DFT results

## wurtzite AlN in P63mc, Hf on Al's site next to Zr on Al's site, charge +1, spin 1/2, about C1 symmetry, nucleus: N with 2 Al at 1.85 to 1.87 Å, 1 Hf at 2.04 Å and 1 Zr at 2.08 Å, 2.08 Å from the atom with the most spin
r2SCAN on HSE06 geometries results
remark: in a test radical the isotropic part was over 25% off the all-electron value
a$_{iso}$(¹⁴N): 2.17 MHz
axial part b of the ¹⁴N hyperfine interaction (A∥ = a$_{iso}$ + 2b): 2.52 MHz